compound & symmetry & method & result \\
\hline
NaLiNb2Te4 & P-3m1 & r2SCAN meta-GGA & volume 24.2 Å³ per atom \\
C11H11BrS3Si & P-1 & HSE06 hybrid DFT & calculated band gap 3.91 eV \\
MnFe$_5$(PO$_4$)$_6$ & P1, No. 1 & r2SCAN+U shifted to the HSE06 gap & refractive index at long wavelengths 1.87; electronic permittivity 3.50; refractive index at 589 nm 1.97; birefringence at long wavelengths 0.056; birefringence at 589 nm 0.082; onset of direct absorption at 1 per μm 2.38 eV \\
Li$_4$Co$_2$OF$_7$ & Pc, No. 7 & r2SCAN+U & site moments (O) 0.38 μB \\
Sc3TiCo8 & R3m & r2SCAN meta-GGA & states at the Fermi level per eV per atom of its element (Sc 3d) 0.48; states at the Fermi level per eV per atom of its element (Ti 3d) 0.98; states at the Fermi level per eV per atom of its element (Co 3d) 0.95 \\
AgNiNpO6 & P-31c & r2SCAN+U & sizes of spin moments (with spin-orbit coupling, Ag) 0.52 μB; sizes of spin moments (with spin-orbit coupling, Ni) 1.42 μB; net spin moment (with spin-orbit coupling) 0.22 μB per formula unit \\
C$_{12}$H$_{28}$Br$_{12}$Cu$_6$N$_4$Pb & R-3, No. 148 & r2SCAN+rVV10 & electron effective mass 1.20 electron masses \\
KBiZn$_2$Cl$_8$ & R-3, No. 148 & r2SCAN+rVV10 & electron density of states mass 1.2 m_e; effective density of conduction states at 300 K 3.5e+19 per cm³; distance to the next conduction band 0.25 eV; hole mass 6.7 m_e; hole density of states mass 10 m_e; effective density of valence states at 300 K 8.1e+20 per cm³ \\
gamma-CaCl$_2$·4H$_2$O & - & r2SCAN+rVV10 & electron effective mass 0.48 electron masses \\
V$_2$Rh$_3$Ir$_3$ & Pmmm, No. 47 & r2SCAN meta-GGA & permittivity at 633 nm (ε1) -1.6; permittivity at 633 nm (ε2) 59 \\
HfTiPd & I4mm, No. 107 & r2SCAN meta-GGA & resistivity times mean free path along worst axis 14.0 ×10⁻¹⁶ Ω m² \\
CsAgBrF & P63mc & HSE06 hybrid DFT & calculated least direct gap 3.38 eV; calculated band gap with spin-orbit coupling 3.35 eV \\